Calculated properties

compound & case & functional & remark & result \\
\hline
reduced-density amorphous InGaZnO4 (ρ = 4.75 g cm⁻³) & O atom (bonded to 4 Zn; 3.66 Å from the defect) at an O vacancy holding one H (charge -1; as H on metal; the missing O was bonded to 1 In and 3 Zn; nearest metals Zn at 1.7 Å, In at 2.0 Å, Zn at 2.3 Å, Zn at 3.1 Å and Zn at 3.2 Å) & HSE06 on r2SCAN geometries & such values missed their lab check; a learned potential made the glass; it may ionize in a larger cell; metals trap two of the electrons, and in HSE06 such forms are almost never as stable as charge +1 & C_Q(¹⁷O) -2.69 MHz \\
amorphous InZnO_x (In/Zn = 5/1) & O atom (bonded to 3 In and 1 Zn; 4.00 Å from the defect) at an O vacancy holding two H (charge +2; as one H on metal and a hydroxyl; the missing O was bonded to 3 In; nearest metals In at 2.1 Å, In at 2.1 Å, In at 2.3 Å, In at 3.4 Å and In at 3.6 Å) & LAK on r2SCAN geometries & such values missed their lab check; a learned potential made the glass; includes a lasting rearrangement of the glass & C_Q(¹⁷O) -1.77 MHz \\
amorphous In-Ga-Zn oxide (In:Ga:Zn = 1:2:1) & O atom (bonded to 3 In and 1 Zn; 3.26 Å from the defect) at an O vacancy (charge 0; the missing O was bonded to 1 In, 2 Ga and 1 Zn; nearest metals Ga at 1.6 Å, In at 1.7 Å, Ga at 2.5 Å, Zn at 2.6 Å and In at 3.8 Å) & LAK on r2SCAN geometries & such values missed their lab check; a learned potential made the glass & C_Q(¹⁷O) -3.22 MHz \\
amorphous oxide with a metal composition of In:Ga:Zn = 4:2:3 & O atom (neighbours Ga at 1.83 Å (which has 4 O), Ga at 1.93 Å (4 O), In at 2.20 Å (5 O); 3.68 Å from the defect) at interstitial H (charge -1; as H on metal; nearest metals Ga at 1.8 Å, In at 1.8 Å, Zn at 2.5 Å, In at 2.8 Å and Ga at 2.8 Å) & HSE06 on r2SCAN geometries & such values missed their lab check; a learned potential made the glass; usually not the lowest form at this charge & C_Q(¹⁷O) 5.36 MHz; ηQ 0.43 \\